* β-Ga2O3 in C2/m, Fe on Ga's site, octahedral Ga site, charge +2, 3 unpaired electrons, no free-carrier scattering, 1e20 defects/cm³, axes b < c < a: HSE06 (partly with r2SCAN force constants) + T-matrix and Boltzmann transport (remark: the same calculation in r2SCAN missed its lab check on dopants that give free carriers; the defect's scattering is probably a little low; leaves out scattering by the defect's spin or reorientation; the change in the bonds probably reaches beyond the atoms calculated) a-axis phonon thermal conductivity at 300 K 11.2 W/mK, κL along b at 300 K 17.3 W/mK, lattice thermal conductivity perpendicular to the ab plane at 300 K 14.8 W/mK
* a free-standing (011) film of 8 cation layers cut from polar orthorhombic (Pca21) ZrO2, polar axis c, with 1 NH3 taken up on each face per 38 Å² cell: r2SCAN+rVV10 (remark: not checked against measurements; it may have no barrier to the lower form; only metastable) percent change in the distance between cation planes 7 and 8 with respect to the bulk (counting from the positively polarized surface) -11.2 %
* diamond cubic Si in Fd-3m, interstitial Fe next to interstitial H, charge +2, spin 3/2, about Cs symmetry, nucleus: Fe with 10 Si at 2.42 to 2.81 Å, part of the defect and with the most spin: DFT-HSE06 (remark: transition-metal guests' couplings missed their lab check; the orbital term is left out, and may be large) A_iso(⁵⁷Fe) -14.6 MHz, axial component T of the ⁵⁷Fe hyperfine tensor (A∥ = a_iso + 2T) -1.76 MHz
* Pt in place of one Si atom in the top plane of the Si-terminated MnP-type RhSi(011) surface, axes b < a < c: rev-vdW-DF2 (remark: this method missed its lab check on pure metals) substitution energy of Pt for Si relative to bulk Pt and bulk Si 2.04 eV, solute segregation energy (zero at the corresponding site 4.2 Å deep, negative where this site is more stable) -0.98 eV
* elementary step SiBrI2* + * → SiI2* + Br* on NbSi2(10-12) with Si termination: RPBE//rev-vdW-DF2 (remark: not checked against measurements; the surface itself rearranges) reaction energy with each species adsorbed separately -0.41 eV
* Ca1 F2 in Fm-3m, no. 225, 1/2[1-10](110) slip, d = 1.92 Å between the atomic planes on either side of the cut: DFT-r2SCAN length of the slip vector, b 3.846 Å
* ZrO2 (polar orthorhombic, No. 29) doped with Lu and Nb on 3.12% and 3.12% of the cation sites respectively, cell and ions relaxed to zero stress, single Zr30LuNbO64 SQS cell, single-domain state, 1 along the long axis, 3 along P measured from the fluorite phase: DFT-PBEsol (remark: not checked against measurements) piezoelectric strain coefficient d33 -2.4 pm/V, piezoelectric strain coefficient d31 -2.8 pm/V, piezoelectric strain coefficient d32 -3.0 pm/V, piezoelectric strain coefficient d15 -3.3 pm/V, piezoelectric strain coefficient d24 9.9 pm/V, effective d33,f of a film clamped by its substrate, along c -4.33 pm/V
* antipolar orthorhombic (Pbca) Hf0.5Zr0.5O2 with Ge on 6.25% of the cation sites, clamped to the polar phase's (001) plane at 0% biaxial strain, in its own lowest orientation, one quasi-random Hf15Zr15Ge2O64 cell: r2SCAN+rVV10 (remark: not checked against measurements) minimum pseudocubic lattice parameter 4.987 Å, median of the three pseudocubic lattice parameters 5.018 Å, longest edge of the pseudocubic cell 5.278 Å
* bare molybdenum(110), reaction SiH3(NiPr2) → SiH2(NiPr2)* + H* (SiH3(NiPr2) = (diisopropylamino)silane) at a full inhibitor layer of aniline (bound by aniline → C6H6N* + ½ H2; 2.6 per nm²), in-plane cell area 1.54 nm², pressure of the gas 10 Pa: transition-state theory on optB88-vdW//r2SCAN+rVV10 (remark: not checked against measurements; a product has no bond to the surface, and might desorb; other bonds change too; with estimated vibrations) log10(net TOF / s⁻¹) at 150 °C, without competing reactions -11.0, log10(net TOF / s⁻¹) at 250 °C, without competing reactions -9.2, log10(net TOF / s⁻¹) at 350 °C, without competing reactions -8.0
* aqueous conversion of [Co(NH3)2(H2O)4]²⁺ (octahedral, quartet) to [Co(NH3)2(H2O)2]²⁺ (tetrahedral, quartet), balanced with H2O(l): r2SCAN-D4/SMD//B3LYP-D4 with no outer waters (remark: not checked against measurements) ΔG⦵ at 25 °C 21.5 kJ/mol
* one Cs atom on free-standing monolayer h-BN with a four-atom hole (one B and its three neighbours): RPBE on r2SCAN+rVV10 geometries (remark: not checked against measurements) out-of-plane migration barrier through the layer from the landing site 7.33 eV
* Ru(0001) surface with an adatom, reaction Ru* + CO(g) → Ru(CO)(g) at the added Ru atom (originally bonded to 3 Ru), periodic surface cell, 1.57 nm² in area: rev-vdW-DF2//r2SCAN+rVV10 (remark: not checked against measurements; its electronic state is in doubt) overall ΔE per removed atom 2.65 eV
* wurtzite-structure AlN alloyed with Sc at 50% cation-site occupancy, Sc atoms filling entire columns along c, unstrained Al24Sc24N48 supercell: r2SCAN+rVV10 density 3.456 g/cm^3, effective polar-mode frequency perpendicular to the c-axis 596 cm⁻¹, effective polar-mode frequency along the c-axis 418 cm⁻¹
* AlH(CH3)* fragmentation step giving AlH* + CH3* on a θ-CuAl2(001) slab terminated by Al: optB88-vdW//rev-vdW-DF2 (remark: the same calculation in rev-vdW-DF2 missed its lab check) activation energy from the adsorbed reactant 0.56 eV
* Au in Fm-3m, no. 225, Ge solute atom at an Au lattice site, coherent TB on (111),: DFT-r2SCAN germanium Bader net charge at the nearest site to the fault plane 0.49 e, nearest-neighbor distance of Ge on the site nearest the fault plane 2.917 Å, Bader charge on Ge in the bulk-like region far from the fault 0.50 e, nearest-neighbor distance of Ge far from the fault 2.91 Å, relaxation volume far from the fault 0.8 Å^3
* transition state of the gas-phase ligand exchange SiH(N(CH3)2)3 + AlH3 → SiH2(N(CH3)2)2 + AlH2(N(CH3)2), S = 0 pathway: ωB97X-D3(BJ) magnitude of the imaginary vibrational frequency 183 cm⁻¹, N–Al bond length (additional bond between the reactants) 2.43 Å, Mayer bond order of the additional N–Al bond between the two reactants 0.21, Si–Al bond length (additional bond between the reactants) 2.56 Å, Mayer bond order of the additional Si–Al bond between the two reactants 0.18, Hirshfeld charge of the first reactant fragment 0.14 e